Computed values

* a single Cu adatom at a B step (with a triangular microfacet) of fcc Co(111): transition-state theory on r2SCAN+rVV10 with RPBE's prefactor (remark: this method missed its lab check on barriers; the prefactor is assumed, and may be tenfold off) rate constant k(25 °C) per path for descent of the step by the exchange mechanism 4.6e+08 s⁻¹, rate constant k(100 °C) per path for descent of the step by the exchange mechanism 2.4e+09 s⁻¹, rate constant k(250 °C) per path for descent of the step by the exchange mechanism 1.5e+10 s⁻¹, rate constant k(400 °C) per path for descent of the step by the exchange mechanism 4.4e+10 s⁻¹
* a single Cu adatom at an A step (with a square microfacet), with Ge in every second site of its edge, of Cu(111): transition-state theory on RPBE with r2SCAN+rVV10's prefactor (remark: the same calculation in r2SCAN+rVV10 missed its lab check on barriers; the added element's arrangement is assumed; the prefactor is assumed, and may be tenfold off; only a scale, as the barrier is under 3 kT) rate constant k(400 °C) per path for descent of the step by the exchange mechanism 1.9e+11 s⁻¹